At the r2SCAN level, orthorhombic AuKNa2O2 (Pnnm) (at a temperature of 300 K) shows a frequency below which heat is carried in 100 nm grains (50%) of 51 cm-1 and a frequency below which heat is carried in 100 nm grains (90%) of 203 cm-1.
At the r2SCAN level, SrBeF4 (P21/c) (at 300 K) shows a cubic forces at classical thermal displacements percent of harmonic of 17, a four phonon percent of heat carrying phonons scattering of 18 and a tunnelling percent of conductivity of 39.